Within r2SCAN meta-GGA, an In atom (bonded to 6 O and 1 H; to 6 O without the defect; 2.09 Å from the defect) at an O vacancy holding one H (charge -1; as H on metal; the missing O was bonded to 1 In and 3 Zn; nearest metals In at 1.4 Å, Zn at 1.8 Å, Zn at 2.1 Å, Zn at 2.7 Å and Zn at 3.3 Å) in a-InZnO (In:Zn = 1:3) (remark: not checked against measurements; a learned potential made the glass; it may ionize in a larger cell; metals trap two of the electrons, and in HSE06 such forms are almost never as stable as charge +1; without the cell's charged background, about 0.2 eV higher per unit of positive charge; with the core hole its sign may differ) is found to have an initial-state indium 1s core-electron binding energy minus its mean value in the film without defects of 0.16 eV and an In 1s binding energy shift in the initial-state approximation, relative to the same atom without the defect of 0.19 eV.

Within ωB97M-V//ωB97X-D3(BJ), gaseous Mo(Me-amd) (name: (N,N'-dimethylacetamidinato)molybdenum) (remark: a ground state's spin is unsure) is found to have a change in anion energy upon geometry optimization from the neutral structure of -0.18 eV.

Within r2SCAN meta-GGA, an In atom (bonded to 5 O; 3.31 Å from the defect) at an O vacancy (charge +2; the missing O was bonded to 1 In and 2 Ga; nearest metals In at 2.1 Å, Ga at 2.6 Å, Ga at 2.6 Å, In at 3.3 Å and Zn at 3.4 Å) in amorphous InGaZnO4 of low density (5.53 g/cm³) (remark: not checked against measurements; a learned potential made the glass; without the cell's charged background, about 0.2 eV higher per unit of positive charge; with the core hole its sign may differ) is found to have an initial-state indium 1s core-electron binding energy minus its mean value in the film without defects of 0.42 eV and an In 1s binding energy shift in the initial-state approximation, relative to the same atom without the defect of 0.02 eV.

InGaZnO4 (R3m) with Nb on 25% of the Zn sites (3.1×10²¹ cm⁻³) (crystal with Ga and Zn in separate layers, periodic array of neutral dopants, at the undoped r2SCAN lattice, no spin-orbit coupling) was studied in LAK on r2SCAN geometries (remark: the same calculation in HSE06 missed its lab check), where its calculated bandgap shift of the undoped host with the same number of added electrons and a uniform compensating background equals 0.034 eV, its optical bandgap increase of the undoped host with as many excess electrons in a homogeneous neutralizing background equals 2.003 eV, its m*_opt (undoped host + jellium, same electron concentration) equals 0.644 m_0 and its intraband plasma frequency of the pure host at equal electron doping with a homogeneous neutralizing background equals 2.56 eV.

Within G₀W₀@r2SCAN, free-standing monolayer PdSe2 (pentagonal) is found to have a calculated electronic band gap of 2.54 eV.

Within scalar-relativistic MP2, an isolated neutral V–Ag atom pair (lowest state identified, atoms colliding head-on, vs. initial relative kinetic energy) (remark: not checked against measurements; less sure, as one determinant describes the pair poorly) is found to have a minimum interatomic separation R_min in a collision at 1 eV of 1.918 Å and a minimum interatomic separation R_min in a collision at 3 eV of 1.790 Å.

Within r2SCAN with spin–orbit coupling + Boltzmann transport, SnCu3 (P6_3/mmc, No. 194) (remark: the same calculation in r2SCAN missed its lab check) is found to have a phonon-limited electrical resistivity along a at 295 K of 7.76 μΩ cm, a c-axis phonon-limited resistivity at 295 K of 6.48 μΩ cm and a directionally averaged electron-phonon resistivity at 295 K of 7.28 μΩ cm.

Within transition-state theory on rev-vdW-DF2//r2SCAN+rVV10, (benzene)(1,3-cyclohexadiene)ruthenium adsorbed on bare TiN(100) (1.16 nm² cell, gas at 10 Pa) (remark: not checked against measurements; the adsorbed molecule has a nearly broken bond) is found to have a log10 of the fractional coverage of physisorbed or chemisorbed intact molecules in equilibrium with the gas at 250 °C, not counting reactions of -6.2.

layered hexagonal GaN, held flat (in-plane cell vectors of the wurtzite phase's (0001) plane scaled by -2% biaxial strain) was studied in DFT-LDA (remark: not checked against measurements), where its lattice parameter a equals 3.090 Å and its cell length c equals 5.232 Å.

HI adsorbed on Ru(0001) precovered with 11.8 O per nm² (1.02 nm² cell) was studied in rev-vdW-DF2 (remark: this method missed its lab check on clean surfaces), where its adsorption energy E_ads (negative = bound) equals -0.56 eV.

Within CCSD(T)//ωB97X-D3(BJ), the reaction CoF2Cl(g) → CoFCl(g) + F(g) (remark: not checked against measurements) is found to have a ΔE_diss(0 K) of 3.10 eV.

an unsupported 6-cation-layer HfO2 (100) slab cleaved from the monoclinic P21/c phase (H2O adsorbed on both faces, 4 per 27 Å² on each) was studied in one-shot HSE06 on r2SCAN+rVV10 orbitals and geometries (remark: not checked against measurements; some molecules are loosely bound and turn easily; sensitive to the arrangement of H), where its ionisation energy change ΔIE from the bare film (bulk band-edge reference, two-face average) equals -0.20 eV.

the SiH2 + C2H4 dissociation channel of the isolated SiH2(C2H4) molecule was studied in B2GP-PLYP-D3(BJ)//ωB97X-D3(BJ) (remark: not checked against measurements), where its ΔE_diss(0 K) equals 1.92 eV.

Within DFT (PBEsol), wurtzite GaN with Mg on 16.7% of the cation sites and Si on 16.7% of the cation sites ((0001) film at -2% biaxial strain, one quasi-random Ga32Mg8Si8N48 cell) (remark: the same calculation in HSE06 missed its lab check) is found to have a calculated energy band gap (counting any defect levels) of 1.7 eV.

Within r2SCAN meta-GGA, the 90° Shockley partial in InP (F-43m) (Burgers vector 1/6⟨112⟩, line along ⟨110⟩, glide plane (111), core structure: glide set, with the double-period reconstruction, dipole array with cores 20 Å apart) (remark: not checked against measurements) is found to have a minimum In-P bond length in the P core of 2.49 Å, a length of the most extended indium–phosphorus bond at the phosphorus core of 2.71 Å and a d_P-P (P core) of 2.24 Å.

The reaction Si-H* + MoOCl4 → Si-MoOCl3* + HCl (ligand exchange on a hydrogen-ended surface) on H-terminated Si(100)-(2×1) with one H per dimer atom (1.18 nm² surface cell) was studied in rev-vdW-DF2//r2SCAN+rVV10 (remark: not checked against measurements; a higher saddle may lie on the way; the path was followed in a higher electronic state), where its relative energy of the transition state (zero = separated reactants) equals 0.32 eV and its reverse barrier from the adsorbed products equals 0.37 eV.

Within r2SCAN+rVV10, the reaction MoO2Cl2 → MoOCl2* + O* at a full inhibitor layer of pyridine (bound by pyridine → C5H4N* + H*; 3.8 per nm²) on bare C54-phase TiSi2(001) (1.57 nm² supercell) (remark: not checked against measurements; a lower path may exist; the slab has a lower form; the top may be a constrained point on the way into the layer) is found to have a ΔETS (vs. separated reactants) of -1.14 eV and a change in transition-state energy on inhibition, inhibited minus uninhibited, most favourable site on each surface of 4.19 eV.

the gas-phase dissociative ionization e⁻ + In(OMe)2 → In(OMe) + OCH3⁺ (rearranged) + 2 e⁻ was studied in ωB97M-V//ωB97X-D3(BJ) (remark: not checked against measurements), where its thermochemical reaction threshold ΔE(0 K) equals 8.24 eV.

Within HSE06-D3(BJ)//r2SCAN+rVV10, the reaction O-H* + MoCp2H2 → O-MoH(C5H5)2* + H2 (MoCp2H2 = bis(cyclopentadienyl)dihydridomolybdenum) on amorphous SiO2 with 4.1 OH/nm² (1.45 nm² supercell) (remark: not checked against measurements; one patch of a glass that a learned potential made; the reference surface relaxed to a lower form; the slab has a lower form; the surface rearranged as it relaxed) is found to have an adsorbed-product state energy with respect to the isolated reactants of -0.89 eV, a reaction energy from the separated reactants to the separated products of -0.81 eV and a product desorption energy of 0.08 eV.

Within r2SCAN meta-GGA, KHg2-type Al2Sr (relaxed using the r2SCAN functional, a the shortest axis and b the longest) is found to have a ballistic-limit conductance per cross-sectional area, current crossing the (001) plane of 0.119 ×10¹⁵ S/m², a ballistic-limit conductance per cross-sectional area, current crossing the (100) plane of 0.179 ×10¹⁵ S/m², a ballistic-limit conductance per cross-sectional area, current crossing the (010) plane of 0.0997 ×10¹⁵ S/m², a ballistic-limit conductance per cross-sectional area, current crossing the (110) plane of 0.165 ×10¹⁵ S/m², a ballistic-limit conductance per cross-sectional area, current crossing the (101) plane of 0.169 ×10¹⁵ S/m² and a ballistic-limit conductance per cross-sectional area, current crossing the (011) plane of 0.115 ×10¹⁵ S/m².

W on Hf's site in a stack of orthorhombic Hf0.5Zr0.5O2 between W(001) electrodes (distance 1.7 Å to the electrode's outermost atomic plane, interface 1, bonds to 6 O, 7.5×10¹³ cm⁻²) was studied in LAK (remark: one site in one model; the defect moves or rebonds away from this site; includes another atom's leaving its site), where its Bader charge transfer from defect to electrode, in electrons gained by the electrode equals -1.59 and its Bader charge of the W atom equals 0.08 e.

The reaction O-H* + Hf(MeCp)2Me(OMe) → O-Hf(MeCp)2(OMe)* + CH4 (first ligand exchange) on hydroxyl-covered α-Al2O3(0001) surface bearing 15.3 bridging OH groups nm⁻² (1.37 nm² surface cell) was studied in transition-state theory on ωB97M-V//r2SCAN+rVV10 (remark: r2SCAN+rVV10 missed its lab check on barriers), where its log k (base 10, s⁻¹) referenced to the adsorbed state, T = 100 °C equals -11.4, its log k (base 10, s⁻¹) referenced to the adsorbed state, T = 200 °C equals -6.2, its log k (base 10, s⁻¹) referenced to the adsorbed state, T = 300 °C equals -2.8 and its log k (base 10, s⁻¹) referenced to the adsorbed state, T = 400 °C equals -0.5.

gaseous Te(OH)2⁻ (doublet, anion of: dihydroxotellurium) was studied in ωB97X-D3(BJ), where its ZPE equals 0.672 eV, its lowest vibrational frequency in the harmonic approximation equals 69 cm^-1 and its highest harmonic frequency equals 3873 cm^-1.

Within r2SCAN with HSE06 band edges, an As atom occupying a B lattice site in BN (F-43m, No. 216) (remark: an unsure finite-size correction) is found to have a ZPL for capture of a valence-band hole (initial charge state +1) of 3.98 eV, a reorganisation energy λ for hole capture by a centre of charge +1 of 1.36 eV, an avg. phonon energy (h⁺ capture at q = +1) of 96 meV, a HR factor S, lower limit (h⁺ capture, charge state +1) of 14.2, a classical barrier for nonradiative hole capture in charge state +1 of 1.26 eV and an emission bandwidth at 300 K for hole capture by a center of charge +1 of 0.87 eV.